reduced-density amorphous InGaZnO4 (ρ = 5.24 g cm⁻³), O atom (bonded to 1 Ga and 2 Zn; 2.99 Å from the defect) at an O vacancy holding one H (charge +1; as H on metal; the missing O was bonded to 1 In, 1 Ga and 1 Zn; nearest metals Ga at 1.5 Å, Zn at 2.4 Å, In at 3.3 Å, Zn at 3.4 Å and Zn at 3.4 Å) by LAK on r2SCAN geometries (remark: such values missed their lab check; a learned potential made the glass) => quadrupole coupling C_Q of ¹⁷O 4.35 MHz